DFT results

Q: What does r²SCAN give for wurtzite-derived BeSiN2?
A: The ΔHf is -1.40 eV/atom.

Task: estimate the r2SCAN+rVV10 result for SrMgP2O7 in C2/c.
Answer: ΔHf -2.87 eV/atom

Task: estimate the r2SCAN+rVV10 result for Ag9GaTe2S4 in P213.
Answer: ΔHf -0.24 eV/atom

Q: What does HSE give for wurtzite BeTe?
A: The ΔHf is -0.49 eV/atom.

Q: What does r²SCAN give for ThAlGeSi in P-3m1?
A: The ΔHf is -0.42 eV/atom.

Task: estimate the r²SCAN result for double perovskite Ba2ScTaO6 in No. 225.
Answer: ΔHf -3.50 eV/atom

Task: estimate the r²SCAN result for Li2RuGe in No. 216.
Answer: ΔHf -0.26 eV/atom

Task: estimate the r²SCAN result for BaAgAs in No. 187.
Answer: ΔHf -0.92 eV/atom

Task: estimate the r²SCAN result for B20 RuGe.
Answer: ΔHf -0.27 eV/atom

Q: What does r²SCAN give for LiAl3Ti2O9 in No. 143?
A: The ΔHf is -3.20 eV/atom.

Q: What does r²SCAN give for CaPdPtSi2 in No. 107?
A: The ΔHf is -0.78 eV/atom.

Task: estimate the r2SCAN+rVV10 result for chalcopyrite CuAlTe2.
Answer: ΔHf -0.40 eV/atom